DFT results

formula	symmetry	system	theory	remark	formation enthalpy [eV]
tetragonal Cs2NbCl4I2	I4/mmm	neutral vacancy on the I sublattice (V_I), 36-atom cell, from the pure elements	DFT (LDA)	doubtful: it includes the strain energy of another functional's geometry	2.45
monoclinic Ge4Si11C	Pm	neutral vacancy on the Si sublattice (V_Si) (site 6 of 11), 32-atom cell, from the pure elements	DFT (r2SCAN)	-	1.59
InGaSTe	P-6m2	neutral O interstitial, 32-atom cell, from the pure elements	SevenNet-l3i5 (machine-learned potential)	doubtful: it includes the strain energy of another functional's geometry	-0.62
Ca3Ga4Al2	C2/m	neutral Ga vacancy (4-fold site), 27-atom cell, from the pure elements	r2SCAN+SOC	doubtful: it includes the strain energy of another functional's geometry	1.53
hexagonal Nb2CN	P-6m2	neutral N-on-C antisite (N_C), 32-atom cell, from the pure elements	DFT (PBEsol)	-	-1.68
tetragonal ScMnAsO	P4/nmm	neutral Sc interstitial (Sc_i), 32-atom cell, from the pure elements	DFT (PBEsol)	-	2.38
TaSn3S2Se6	P3m1	neutral Ta vacancy, 48-atom cell, from the pure elements	r2SCAN+D3(BJ)	-	2.82
Hf3VS8	P2/m	neutral Hf vacancy (site 3 of 3), 24-atom cell, from the pure elements	SevenNet-l3i5 (machine-learned potential)	doubtful: it includes the strain energy of another functional's geometry	7.41
monoclinic Si6C5Ge	Pm	neutral vacancy on the Si sublattice (V_Si) (site 1 of 6), 24-atom cell, from the pure elements	SevenNet-l3i5 (machine-learned potential)	-	-0.10
tetragonal Pt12AgZn3 intermetallic	P4/mmm	neutral vacancy on the Zn sublattice (V_Zn) (site 2 of 2), 32-atom cell, from the pure elements	N12	-	2.45
HfZr3V2N6	P-1	neutral Zr vacancy (site 2 of 2), 24-atom cell, from the pure elements	hybrid DFT (HSE06)	doubtful: it includes the strain energy of another functional's geometry	-0.55
LaTaN2O	Pbcm	neutral O interstitial, 40-atom cell, from the pure elements	r2SCAN+D3(BJ)	-	-0.30
Ga6AlAs4Sb3	P1	neutral Ga-on-Sb antisite (site 3 of 3), 28-atom cell, from the pure elements	SevenNet-l3i5+D3(BJ) (machine-learned potential)	-	0.65
tetragonal Nb5W2 intermetallic	I4/mmm	neutral vacancy on the W sublattice (V_W), 35-atom cell, W-rich	DFT (r2SCAN)	-	3.81
monoclinic Sc4BiAs2 (scandium bismuth arsenide)	P21/m	neutral vacancy on the Bi sublattice (V_Bi), 28-atom cell, from the pure elements	DFT (PBEsol)	-	3.10
TaNbMo5P7	P3m1	neutral P interstitial, 42-atom cell, from the pure elements	hybrid DFT (HSE06)	doubtful: it includes the strain energy of another functional's geometry	4.63
monoclinic Cs2Li2ThSe4 (cesium lithium thorium selenide)	C2/m	neutral Li-on-Se antisite (Li_Se) (3-fold site), 27-atom cell, from the pure elements	LAK	doubtful: it includes the strain energy of another functional's geometry	5.53
tetragonal ordered BaMg0.5Zn1.5Au2	P-4m2	neutral vacancy on the Zn sublattice (V_Zn) (4-fold site), 30-atom cell, from the pure elements	PET-OMAD-S (machine-learned potential)	-	0.92
monoclinic ordered Sn0.125Si0.875C	C2	neutral vacancy on the Si sublattice (V_Si) (site 4 of 4), 48-atom cell, from the pure elements	hybrid DFT (HSE06)	doubtful: it includes the strain energy of another functional's geometry	8.53
monoclinic ordered In0.4Ga0.6N	Cm	neutral In-on-Ga antisite (In_Ga) (site 3 of 3), 30-atom cell, from the pure elements	MACE-MPA-0 (machine-learned potential)	-	1.00
triclinic ZnIn3AsSe4	P1	neutral Ar in an interstitial position (Ar_i), 36-atom cell, from the pure elements	hybrid DFT (HSE06)	-	2.35
Zr2Ta3Si4	P21/c	neutral Si vacancy (next to 1 Si, 5 Ta and 3 Zr), 36-atom cell, from the pure elements	DFT (PBEsol)	-	3.01
hexagonal Mg4IrRhSn2 intermetallic	P-6m2	neutral Rh-on-Mg antisite (Rh_Mg) (next to 1 Ir, 4 Mg, 3 Rh and 3 Sn), 32-atom cell, from the pure elements	DFT (PBEsol)	doubtful	0.44
LaYAl2O6	Imm2	neutral Y vacancy, 40-atom cell, from the pure elements	DFT (PBEsol)	-	12.26
trigonal Mn4FeGe3 (manganese iron germanide)	P-31m	neutral vacancy on the Ge sublattice (V_Ge), 32-atom cell, from the pure elements	MS2	doubtful: it includes the strain energy of another functional's geometry	2.49
VMnGaC	P-3m1	neutral N interstitial, 32-atom cell, from the pure elements	MACE-MPA-0 (machine-learned potential)	-	0.39
cubic RhCoAl2 intermetallic	Fm-3m	neutral Rh-on-Co antisite (Rh_Co), 32-atom cell, from the pure elements	MS-B86bl	-	-1.09
monoclinic Y2MnSi2 (yttrium manganese silicide)	C2/m	neutral Si-on-Mn antisite (Si_Mn), 30-atom cell, from the pure elements	MACE-MPA-0 (machine-learned potential)	-	0.30
trigonal ordered Sc0.375In0.375Al0.25N	P3m1	neutral Al interstitial (Al_i), 32-atom cell, from the pure elements	DFT (r2SCAN)	-	4.43
tetragonal KBC4N4	I41/a	neutral vacancy on the C sublattice (V_C), 40-atom cell, from the pure elements	PET-OMat-S (machine-learned potential)	-	3.08
monoclinic HfSTe	P21/m	neutral vacancy on the Hf sublattice (V_Hf), 24-atom cell, from the pure elements	optB88-vdW	-	5.03
tetragonal ordered LiIn0.5Ga0.5Se2	I-4	neutral vacancy on the In sublattice (V_In), 40-atom cell, from the pure elements	WC	doubtful: it includes the strain energy of another functional's geometry	4.55